Simulation summary

cubic diamond (carbon), substitutional Pd, charge +1, spin 1/2, about C3v symmetry, nucleus: C with 4 C at 1.49 to 1.56 Å and 1 Pd at 2.51 Å, 1.49 Å from the atom with the most spin, mean of 3 alike by DD-PBE0 on HSE06 geometries -> isotropic ¹³C hyperfine coupling constant -18.6 MHz, anisotropic ¹³C HFC A_aniso (A∥ = A_iso + 2A_aniso) 1.01 MHz, spin-up minus spin-down electron count in the atom's Voronoi cell 0.001 electrons
3C-SiC (F-43m), Mg on Si's site, 3C polytype, charge +1, spin 3/2, about Td symmetry, nucleus: C with 3 Si at 1.86 Å and 1 Mg at 2.13 Å, with the most spin, mean of 4 alike by HSE06 -> isotropic ¹³C hyperfine coupling constant 12.8 MHz, anisotropic ¹³C HFC A_aniso (A∥ = A_iso + 2A_aniso) 14.8 MHz, spin-up minus spin-down electron count in the atom's Voronoi cell 0.476 electrons, l = 0 projected spin population in the atom's PAW sphere 0.014 electrons, p-orbital spin population in the atom's PAW sphere 0.261 electrons